formula  symmetry  functional  mean separation ⟨d⟩ between yttrium and its 7 closest neighbors [angstrom]
monoclinic YScGeO₅  C2/c  r²SCAN  2.444